Simulation summary

With r2SCAN + T-matrix and Boltzmann transport, we obtain for a Gd_Ga center in gallium mononitride (neutral, 1e20 defects/cm³) (remark: this method missed its lab check) an average phonon-defect scattering rate at 1 THz of 0.32 ns⁻¹, an average phonon-defect scattering rate at 1.5 THz of 2.5 ns⁻¹, an average phonon-defect scattering rate at 2 THz of 18 ns⁻¹, an average phonon-defect scattering rate at 3 THz of 220 ns⁻¹, an average phonon-defect scattering rate at 4 THz of 60 ns⁻¹ and an average phonon-defect scattering rate at 6 THz of 40 ns⁻¹.

With harmonic transition-state theory on optB88-vdW//rev-vdW-DF2, we obtain for the surface reaction Al(CH3)ClF_ads → AlClF_ads + CH3_ads at the Al/Ir-terminated (110) surface of IrAl (remark: the same calculation in rev-vdW-DF2 missed its lab check on barriers; an earlier saddle may be higher) a log₁₀ of the forward rate constant kf (s⁻¹) at 200 °C of 8.5, a log₁₀ of the forward rate constant kf (s⁻¹) at 300 °C of 9.2, a log₁₀ of the forward rate constant kf (s⁻¹) at 400 °C of 9.8, a 300 °C reverse rate constant per site at unit coverages, log10(k/s⁻¹) of 8.0 and a reactive sticking coefficient at 300 °C (log10) of 0.0.

With r2SCAN ΔSCF, we obtain for an O atom (bonded to 2 Hf at 2.00 to 2.03 Å and 1 Ti at 2.15 Å; 2.9 Å from the defect's centre; 2.1 Å into the monoclinic HfO2(001) from the electrode's outer plane) at interstitial N (0.4 Å outside the electrode's outer plane) in a stack of m-phase HfO2(001) contacted on both sides by Ti3AlC(001) (remark: atoms' shifts narrowly missed their lab check; one small model of the interface; the stack's own moments are left out) an O 1s BE shift vs. the same atom without the defect of -0.06 eV.

With PBE0-D3(BJ)//ωB97X-D3(BJ), we obtain for the gas-phase dissociative ionization e⁻ + HfCp2(NH2) → HfCp2⁺ + NH2 + 2 e⁻ (remark: not checked against measurements) an Eth (thermochemical, 0 K) of 9.74 eV.

Calculations on F atom adsorbed on the clean Ag(111) surface (coverage 0.87 per nm²) with r2SCAN+rVV10 (remark: this method missed its lab check) yield an adsorption energy (negative if bound) of -3.78 eV and a ΔE_ads relative to ½ F2(g) of -2.92 eV.

Calculations on a Nb_Mg center in magnesium monoxide with r2SCAN with HSE06 band edges (remark: less sure for a partly filled d or f shell; an unsure finite-size correction; the host's gap may be too narrow) yield an E(3+/2+) - E_VBM of 2.77 eV and an E_CBM - E(3+/2+) of 3.77 eV.

With optB88-vdW//r2SCAN+rVV10, we obtain for the reaction O-H* + Ru(acac)3 → O-Ru(acac)2* + Hacac (Ru(acac)3 = tris(acetylacetonato)ruthenium) at a full inhibitor layer of bis(dimethylamino)dimethylsilane (bound by SiMe2(NMe2)2 + H* → SiC4H12N* + C2H7N; 2.1 per nm²) on a-SiO2 with an OH site density of 4.1 sites/nm² (1.45 nm² cell) (remark: not checked against measurements; one patch of a glass that a learned potential made; the slab has a lower form) a transition-state level, with the zero of energy at the separated reactants of 1.88 eV, a ΔEr for forming the adsorbed products from the non-interacting reactants of 1.24 eV and a reaction energy from the separated reactants to the separated products of 1.28 eV.

With HSE06 on r2SCAN+rVV10 geometries, we obtain for rutile-type TiO2 ((111) film at 0% biaxial strain, space group P42/mnm) (remark: not checked against measurements) a theoretical VBM–CBM gap of 3.40 eV.

Calculations on a W_i center in baddeleyite-type hafnium(IV) oxide (charge -3, spin 1/2, about C1 symmetry, nucleus: W with 4 O at 2.09 to 2.23 Å and 6 Hf at 2.57 to 2.75 Å, part of the defect and with the most spin) with r2SCAN on HSE06 geometries (remark: this charge is never the stable one) yield an integrated spin magnetization in the atom's Voronoi volume of 0.455 electrons.

With rev-vdW-DF2, we obtain for subsurface interstitial O under the Al-terminated γ-TiAl(110) surface (indices of the four-atom cell, the most weakly bound atom of an adsorbed layer of 4.4 O atoms/nm² (3 per cell), with the others left on the surface, most stable site 2.15 to 5 Å deep) a smallest of the three oxygen vibration frequencies in the rigid-lattice approximation of 434 cm⁻¹, a frequency ν of the second stiffest of the three localized O modes with the host held fixed of 453 cm⁻¹ and an O vib. freq. (fixed host, max. of 3 modes) of 474 cm⁻¹.

Calculations on the reaction [C2H3O2]* + Hf(NMe2)4 → NMe2* + [C2H3O2]Hf(NMe2)3* (Hf(NMe2)4 = tetrakis(dimethylamido)hafnium) at a full inhibitor layer of acetic acid (bound by AcOH + OH* → C2H3O2* + H2O; 4.5 per nm²), less one molecule per cell, on monoclinic ZrO2(-111), hydroxylated (4.5 bridging OH per nm²) (1.33 nm² cell, gas at 10 Pa) with transition-state theory on HSE06-D3(BJ)//r2SCAN+rVV10 (remark: not checked against measurements; an unconfirmed saddle; with estimated vibrations) yield a common logarithm of the forward reaction rate coefficient (per second, from the adsorbed state) at 250 °C of 1.5.

Calculations on a Ga atom (bonded to 4 O; 2.47 Å from the defect) at interstitial H (charge -1; as a hydroxyl; nearest metals Ga at 2.5 Å, In at 2.6 Å, Zn at 2.8 Å, In at 3.0 Å and In at 3.1 Å) in amorphous InGaZnO4 of low density (5.24 g/cm³) with LAK on r2SCAN geometries (remark: such values missed their lab check; a learned potential made the glass; metals trap two of the electrons, and in HSE06 such forms are almost never as stable as charge +1) yield a gallium-71 quadrupolar coupling C_Q of 9.1 MHz.